Simulation summary

## orthorhombic BiTa2O6F (space group Imma, no. 74)
r²SCAN results
remark: has imaginary modes
min. phonon freq. (imag. as negative): -156 1/cm
ω_max: 911 1/cm